Simulation summary

- LuPdIn (space group P$\bar{6}$2m, #189), grain-boundary-free, perfectly rough surfaces (p = 0), orientationally averaged: r2SCAN+SOC + a Boltzmann size-effect model (remark: not checked against measurements; its bulk resistivity comes from a calculation that missed its lab check) square-wire resistivity at 295 K (5 nm wide) 90.4 μΩ cm, square-wire resistivity at 295 K (10 nm wide) 68.4 μΩ cm, square-wire resistivity at 295 K (20 nm wide) 57.3 μΩ cm, square-wire resistivity at 295 K (50 nm wide) 51.0 μΩ cm
- YCo$_{2}$Si$_{2}$ (space group I4/mmm, #139), monocrystalline with (101) top facet, current flow in the plane of that facet and normal to [010], zero surface specularity: r2SCAN + a Boltzmann size-effect model (remark: not checked against measurements; its bulk resistivity comes from a calculation that missed its lab check) square-wire resistivity at 295 K (5 nm wide) 28.5 μΩ cm, square-wire resistivity at 295 K (10 nm wide) 18.6 μΩ cm, square-wire resistivity at 295 K (20 nm wide) 13.7 μΩ cm
- Ca$_{2}$MgPd$_{2}$ (space group Immm, #71), J ∥ [100] on (011), single crystal, Fuchs-Sondheimer-type diffuse surfaces with p = 0: r2SCAN + a Boltzmann size-effect model (remark: not checked against measurements; its bulk resistivity comes from a calculation that missed its lab check) square-wire resistivity at 295 K (5 nm wide) 23.9 μΩ cm, square-wire resistivity at 295 K (10 nm wide) 15.1 μΩ cm, square-wire resistivity at 295 K (20 nm wide) 10.5 μΩ cm
- Cu2As (space group P4/nmm), (111) top surface, current along [1-10], single crystal with fully diffuse surfaces: r2SCAN + a Boltzmann size-effect model (remark: not checked against measurements; its bulk resistivity comes from a calculation that missed its lab check) square-wire resistivity at 295 K (5 nm wide) 29.3 μΩ cm, square-wire resistivity at 295 K (10 nm wide) 20.5 μΩ cm, square-wire resistivity at 295 K (20 nm wide) 16.1 μΩ cm